Calculated properties

With r2SCAN on HSE06 geometries, we obtain for a complex of an O vacancy defect and a Ti atom occupying a Hf lattice site (VO–TiHf) in o-hafnium(IV) oxide in Pca21 (charge -2, spin 1, on the O site with 4 Hf at a mean 2.18 Å, about C1 symmetry, nucleus: O with 3 Hf at 2.02 to 2.15 Å, 3.5 Å from the atom with the most spin) (remark: the electron may be partly the host's own; in a test radical the isotropic part was over 25% off the all-electron value) an isotropic ¹⁷O hyperfine coupling a of -4.44 MHz and an axial ¹⁷O hyperfine coupling b (A∥ = a + 2b) of -1.11 MHz.

With HSE06, we obtain for a complex of interstitial O and a Ge atom occupying a Zr lattice site (O_{i}–Ge_{Zr}) in monoclinic zirconium(IV) oxide in P21/c (charge +1, spin 1/2, about C1 symmetry, nucleus: O with 1 Ge at 1.86 Å and 2 Zr at 2.08 to 2.19 Å, 3.33 Å from the atom with the most spin) an isotropic ¹⁷O hyperfine coupling a of -9.50 MHz, an axial ¹⁷O hyperfine coupling b (A∥ = a + 2b) of -7.03 MHz, a quadrupole coupling eQVzz/h of ¹⁷O of -4.15 MHz, a field-gradient asymmetry η of 0.14, a net spin on the atom (in its Voronoi cell) of 0.038 electrons and a net s spin on the atom (in its PAW sphere) of 0.001 electrons.

With DD-PBE0 on HSE06 geometries, we obtain for a complex of interstitial O and a Ga atom occupying an Al lattice site (O_{i}–Ga_{Al}) in alpha-aluminum(III) oxide (charge +1, spin 1/2, about C1 symmetry, nucleus: O with 3 Al at 1.87 to 2.01 Å and 1 Ga at 2.06 Å, 3.39 Å from the atom with the most spin) an isotropic ¹⁷O hyperfine coupling a of -9.70 MHz, an axial ¹⁷O hyperfine coupling b (A∥ = a + 2b) of -4.82 MHz, a quadrupole coupling eQVzz/h of ¹⁷O of 2.46 MHz and a net spin on the atom (in its Voronoi cell) of 0.026 electrons.

With HSE06, we obtain for C on O's site next to Sc on Hf's site in HfZrO4 in Pc (polar orthorhombic phase, Hf and Zr in alternate (001) planes, charge 0, spin 1/2, on the O site with 2 Hf and 1 Zr at a mean 2.11 Å, about C1 symmetry, nucleus: O with 2 Hf at 2.13 to 2.18 Å and 2 Zr at 2.16 to 2.28 Å, 4.39 Å from the atom with the most spin) (remark: this charge is never the stable one) an isotropic ¹⁷O hyperfine coupling a of -9.19 MHz, an axial ¹⁷O hyperfine coupling b (A∥ = a + 2b) of -3.08 MHz, a quadrupole coupling eQVzz/h of ¹⁷O of -1.31 MHz, a field-gradient asymmetry η of 0.24, a net spin on the atom (in its Voronoi cell) of 0.018 electrons and a net s spin on the atom (in its PAW sphere) of 0.001 electrons.